First-principles data

Compound; Functional; Minimum interfacial distance [angstrom]; Potential step due to the interface dipole [eV]
FeB(001)/InPS4(100) stack; r²SCAN+rVV10; 2.19; -0.97